Calculated properties

| Crystal | Symmetry | System | Theory | Remark | Result |
|---|---|---|---|---|---|
| TiWRu3Ni3 | Pmm2 | - | PBE | - | DOS within ~0.2 eV of EF 0.960 states/eV per atom |
| Pt₃Ni₃Pb₂ | P4̄m2, #115 | - | PBE | doubtful | DOS within ~0.2 eV of EF 0.365 states/eV per atom |
| InSn | R-3m | - | PBE | - | DOS within ~0.2 eV of EF 0.472 states/eV per atom; ⟨vF⟩ 13.28 10⁵ m/s |
| CoNiCu | C2, #5 | - | PBE | - | DOS within ~0.2 eV of EF 1.142 states/eV per atom; degree of spin polarisation around EF -72.33 %; maximum atom-resolved spin moment 1.727 μB |
| TaTiSi₂ | Cmmm, #65 | - | PBE | - | DOS within ~0.2 eV of EF 0.555 states/eV per atom |
| TiOCl | Pmmn, #59 | - | rVV10 | - | DOS within ~0.2 eV of EF 0.574 states/eV per atom |
| GaAlNAs | P3m1, #156 | +1.5% uniaxial strain along [0001] | PBE | - | DOS within ~0.2 eV of EF 0.112 states/eV per atom; total energy per atom referenced to zero strain 1.947 meV per atom; uniaxial tensile stress (negative in compression) 2.466 GPa |
| TiTaGe₂ | Pmm2, #25 | -2% biaxial strain in the (100) plane | SCAN | - | DOS within ~0.2 eV of EF 0.451 states/eV per atom; ⟨vF⟩ 5.759 10⁵ m/s |
| delta-NbN | - | - | LDA | - | DOS within ~0.2 eV of EF 0.470 states/eV per atom; ⟨vF⟩ 8.557 10⁵ m/s; total energy with respect to the WC structure type 161.1 meV per atom |
| NaCl-type YAs | - | -2.25% uniaxial strain along [001] | rSCAN | - | DOS within ~0.2 eV of EF 0.084 states/eV per atom; total energy per atom referenced to zero strain 7.772 meV per atom; uniaxial tensile stress (negative in compression) -4.669 GPa |
| WNbTe₄ | - | two-dimensional crystal | PBE | - | DOS within ~0.2 eV of EF 0.636 states/eV per atom |
| A-site-ordered perovskite BaLaCo₂O₆ | - | - | r2SCAN | - | DOS within ~0.2 eV of EF 0.498 states/eV per atom; degree of spin polarisation around EF -56.24 %; maximum atom-resolved spin moment 2.000 μB |